Calculations on BiVS₄ (#187) with DFT (r2SCAN) (remark: doubtful: it includes the strain energy of another functional's geometry) yield a formation energy of -0.3 eV per atom.
With DFT (LDA), we obtain for ordered CoGe₀.₂₅Si₀.₇₅ (#146) a formation energy of -0.7 eV per atom.
Calculations on TiTaCo₆ (#123) with DFT-PBE yield a formation energy of -0.2 eV per atom.
With SCAN, we obtain for In₂AlN₂Sb (#156) (remark: doubtful: it includes the strain energy of another functional's geometry) a formation energy of -0.4 eV per atom.